DFT results

[ωB97M-V without VV10//ωB97X-D3(BJ)] gaseous WOF4(NHMe2), name: (dimethylamine)tetrafluorooxotungsten (remark: not checked against measurements): mean static electronic polarisability = 11.8 Å3